MgO (Fm-3m), B on Mg's site next to Sc on Mg's site, charge +1, Cs symmetry | RPBE at r2SCAN's lattice | ⟨d(B–O)⟩ over 3 O neighbors of the defect B: 1.546 Å